Simulation summary

HSE06 on r²SCAN+rVV10 geometries predicts that the polar Pca2₁ phase of Hf0.5Zr0.5O2 with 6.25 cat.% Ga and compensating vacancies on 1.56% of O sites ((001) film, +1% biaxial strain, one Hf15Zr15Ga2O63 SQS) (remark: not checked against measurements) has a calculated band gap (counting any defect levels) of 5.08 eV.
r²SCAN+rVV10 gives a free-standing HfO2 slab (parent phase: monoclinic P21/c, orientation: (-111), cation layers: 6) (bare, doped with 1 Si for Hf per 44 Å² cell, dopants in the outermost cation layer) (remark: not checked against measurements) a mean effective coordination number of Si of 4.0, a mean bond length of Si of 1.643 Å, a mean Bader charge of Si of 3.19 e and a mean change in the bond vectors far from the dopants of 0.01 Å.
ωB97M-V//ωB97X-D3(BJ) predicts that the gas-phase dissociation Zn(allyl)Me → Zn(allyl) + CH3 (remark: not checked against measurements) has a bond dissociation energy at 0 K of 3.07 eV.
r2SCAN meta-GGA predicts that Ti at the Σ11 (113)[1-10] STGB of Cu (fcc) (boundary loaded with 1.18 solute atoms per nm²) (remark: this method missed its lab check) has a segregation energy from its most stable site in bulk Cu (negative if bound) (most stable site) of -0.17 eV.
rev-vdW-DF2//r²SCAN+rVV10 predicts that the reaction SiHCl3(g) → SiHCl2* + Cl* (dissociative adsorption; SiHCl2 goes to the C atom and Cl to the Si atom) at an atom of a step's edge and a top atom bonded to it (bare C and bare Si) on otherwise hydrogen-terminated 4H-SiC(0001) surface with steps one bilayer high (surface cell area 2.62 nm²) (remark: not checked against measurements) has an adsorption energy before reaction (negative if bound) of -0.58 eV and a reaction energy (from the separated reactants to the product) of -2.47 eV.
transition-state theory on HSE06-D3(BJ)//r²SCAN+rVV10 predicts that MoO2Cl2 adsorbed on a full inhibitor layer of ethanol (bound by EtOH + OH* → C2H5O* + H2O; 4.7 per nm²) on amorphous Ta2O5 with 4.7×10¹⁴ OH/cm² (supercell area 1.27 nm², p_gas = 10 Pa) (remark: not checked against measurements; one patch of a glass that a learned potential made; the slab has a lower form; with estimated vibrations) has a log10 of the equilibrium fractional coverage by the intact molecule, ignoring reactions (400 °C) of -7.9.
ωB97M-V//r²SCAN+rVV10 gives an inhibitor layer of 1,2-ethanedithiol (bound by ethanedithiol → C2H5S2* + H*, opening a bond of the surface) on amorphous SiO2 with 4.1×10¹⁴ OH/cm² (1.45 nm² surface unit cell) (remark: r2SCAN+rVV10 missed its lab check on layers' densities and losses; one patch of a glass that a learned potential made; sensitive to the site; the slab has a lower form; this layer may not form) a saturation coverage (until sites run out or further molecules gain over 1.3 eV less than the first) of 3.4 molecules per nm².
r2SCAN meta-GGA predicts that ordered C-for-Si substitution (1 per 8 Si sites) in Si (silicon) (Fd-3m, cubic) (charge-neutral Si7C cell with P-43m symmetry, sheared on the (111) plane in the [11-2] direction, remaining stresses relaxed to zero) has a distance between the Si-Si neighbours that the load stretches most (at 0% shear strain) of 2.323 Å, a distance between the Si-Si neighbours that the load stretches most (at 1.4% shear strain) of 2.326 Å, a distance between the Si-Si neighbours that the load stretches most (at 3.5% shear strain) of 2.331 Å, a distance between the Si-Si neighbours that the load stretches most (at 7% shear strain) of 2.342 Å, a distance between the Si-Si neighbours that the load stretches most (at 10.5% shear strain) of 2.355 Å and a distance between the Si-Si neighbours that the load stretches most (at 14% shear strain) of 2.371 Å.
HSE06 hybrid DFT predicts that freestanding 1T-PtS2 monolayer with one Bi adatom (remark: such sites, shapes and spins missed their lab check) has a distance from the Bi atom to its nearest neighbour, S (charge -1) of 2.42 Å and a Bader charge of the Bi atom (charge -1) of 0.95 e.
CCSD(T)//ωB97X-D3(BJ) gives the gas-phase dissociative electron attachment e⁻ + CHFBr2 → CHFBr⁻ + Br (remark: not checked against measurements) a thermochemical threshold energy at 0 K of 1.35 eV.
RPBE//rev-vdW-DF2 predicts that the dissociation of adsorbed Al(CH3)2ClF into adsorbed Al(CH3)2Cl and F on the Al/Rh-terminated RhAl(110) surface (remark: this method puts whole depositions too far uphill) has a reaction energy (each species adsorbed separately) of 0.43 eV.
HISS + transition-state theory with a kT/h prefactor predicts that a Ga dangling bond back-bonded to three N atoms near the interface of Si3N4 on the polar faces of Al0.25Ga0.75N (0.6 Å into the Al0.25Ga0.75N from interface 1, the metal face, (0001), of Al0.25Ga0.75N against Si3N4, total charge 0, reaction: Ga• + H2O → Ga-OH + H) (remark: one path at one site in one model; the bonds that change differ from those named; a higher saddle may be missing; the products have a lower arrangement; not checked against measurements) has a log10 of the zero-point-corrected reverse rate per second (at 125 °C) of 3.3 and a log10 of the zero-point-corrected reverse rate per second (at 400 °C) of 7.5.
DFT-LDA predicts that Te-substituted Pca2₁ ZrO2, 12.5% of cation sites (stress-free, one Zr28Te4O64 SQS, monodomain, 1 = long axis, 3 = polarization direction with fluorite as the nonpolar reference) (remark: not checked against measurements) has an elastic constant C44 of 87 GPa, an elastic constant C55 of 93 GPa and an elastic constant C66 of 115 GPa.
r2SCAN meta-GGA predicts that a Ga atom (bonded to 5 O; 3.73 Å from the defect) at an O vacancy (charge 0; the missing O was bonded to 2 Ga and 1 Zn; nearest metals Ga at 1.5 Å, Ga at 1.6 Å, Zn at 2.0 Å, Zn at 2.7 Å and Zn at 3.6 Å) in amorphous Ga-Zn oxide (Ga:Zn = 1:2) (remark: such values missed their lab check; a learned potential made the glass; the sign means little, as η is near 1) has a quadrupole coupling C_Q of ⁷¹Ga of 30.7 MHz and a field-gradient asymmetry η of 0.94.
r²SCAN + T-matrix and Boltzmann transport gives B on Mg's site in MgO (Fm-3m) (charge +1, B relaxed off the site, no free-carrier scattering, 1e20 defects/cm³) (remark: this method missed its lab check on dopants that give free carriers; the defect's scattering is probably a little low) a mean phonon-defect scattering rate from the force-constant change alone (2 THz) of 1.1 ns⁻¹, a mean phonon-defect scattering rate from the force-constant change alone (3 THz) of 5.5 ns⁻¹, a mean phonon-defect scattering rate from the force-constant change alone (4 THz) of 19 ns⁻¹, a mean phonon-defect scattering rate from the force-constant change alone (6 THz) of 190 ns⁻¹, a mean phonon-defect scattering rate from the force-constant change alone (8 THz) of 150 ns⁻¹ and a mean phonon-defect scattering rate from the force-constant change alone (12 THz) of 210 ns⁻¹.
ωB97M-V/SMD//B3LYP-D4 gives the intermediate in the aqueous cleavage of the Ge-Ge bond of GeH3-GeH3 (a cluster model of germanium) by OH⁻ (3 further explicit waters, etchant at 1 mol/L, direct path with no adduct; at this point: with the bond broken and a new group on the center) an intrinsic atomic orbital charge on the central Ge of 0.82 e, an intrinsic atomic orbital charge on the leaving Ge of -0.39 e and a Ge-O Wiberg bond order (new bond) of 0.72.